{"formula": "Zn2BVAs4", "sg": "I-4, No. 82", "xc": "PW91", "remark": "doubtful: it includes the strain energy of another functional's geometry", "formation energy [eV per atom]": 0.1}